Mo (space group Im$\bar{3}$m), kink in the [$\bar{1}$11]-oriented step on the (211) surface, unreconstructed surfaces (15 5 8) (terraces 10.6 Å) and (15 7 10) (terraces 11.6 Å), kinks 8.1 Å apart on each, mean over the two kink types | RPBE on rescaled PBEsol geometries (remark: the same calculation in r2SCAN+rVV10 missed its lab check; not converged with the slab's thickness or the k-mesh) | kink creation energy 248 meV | average distance between independent, thermally generated kinks as estimated at 25 °C 2100 nm | average distance between independent, thermally generated kinks as estimated at 200 °C 59 nm | average distance between independent, thermally generated kinks as estimated at 400 °C 10 nm
Co (space group Fm-3m), kink in the B step (close-packed, with a triangular microfacet) on the (111) surface, unreconstructed, from the vicinal (13 15 7) surface with kinks 8.6 Å apart and terraces 7.1 Å wide | DFT-PBEsol (remark: the same calculation in r2SCAN+rVV10 missed its lab check) | kink creation energy 257 meV | average distance between independent, thermally generated kinks as estimated at 25 °C 2700 nm | average distance between independent, thermally generated kinks as estimated at 200 °C 67 nm | average distance between independent, thermally generated kinks as estimated at 400 °C 10 nm